Calculated properties

With r2SCAN, we obtain for CaOs2Si2 [I4/mmm] a modulus of elasticity in shear of 80 GPa and a Young's modulus of 202 GPa.
Calculations on CsHf6Zr3N12 [P31m] with r2SCAN yield a modulus of elasticity in shear of 32 GPa and a Young's modulus of 86 GPa.
Calculations on HfZrI8 [C2] with r2SCAN yield a modulus of elasticity in shear of 4 GPa and a Young's modulus of 11 GPa.
Calculations on MnIrTe [F-43m] with r2SCAN yield a modulus of elasticity in shear of 31 GPa and a Young's modulus of 87 GPa.
With r2SCAN, we obtain for HfTiRu2 [P4/mmm] a modulus of elasticity in shear of 112 GPa and a Young's modulus of 287 GPa.
Calculations on Ni2CuZn4 [I4/mmm] with r2SCAN yield a modulus of elasticity in shear of 41 GPa and a Young's modulus of 112 GPa.
Calculations on OsSi2P4 [Cm] with r2SCAN yield a modulus of elasticity in shear of 110 GPa and a Young's modulus of 265 GPa.
Calculations on FePd2 [I4/mmm] with r2SCAN yield a modulus of elasticity in shear of 62 GPa and a Young's modulus of 168 GPa.
Calculations on Ge2NbMo2Te5 [I-42m] with r2SCAN+rVV10 yield a modulus of elasticity in shear of 81 GPa and a Young's modulus of 196 GPa.
Calculations on Pr4NiSb4 [P-43m] with r2SCAN yield a modulus of elasticity in shear of 36 GPa and a Young's modulus of 91 GPa.
With r2SCAN+rVV10, we obtain for CuCdZnTe3 [Cm] a modulus of elasticity in shear of 13 GPa and a Young's modulus of 37 GPa.
Calculations on Y2Th4SnSe12 [C2/m] with r2SCAN yield a modulus of elasticity in shear of 12 GPa and a Young's modulus of 30 GPa.
With r2SCAN, we obtain for Sc3V6C8 [R-3] a modulus of elasticity in shear of 167 GPa and a Young's modulus of 392 GPa.
With r2SCAN, we obtain for Pt4Ge [Cmmm] a modulus of elasticity in shear of 57 GPa and a Young's modulus of 159 GPa.
With r2SCAN+rVV10, we obtain for TiO2(B) [C2/m] a modulus of elasticity in shear of 67 GPa and a Young's modulus of 182 GPa. In experiments on TiO2 (rutile, P42/mnm), the shear modulus is 113.1 GPa. In experiments on TiO2 (tetragonal), the Young's modulus is 283 GPa.
Calculations on Co2Ge3SbO12 [Cmm2] with r2SCAN+U yield a modulus of elasticity in shear of 126 GPa and a Young's modulus of 321 GPa.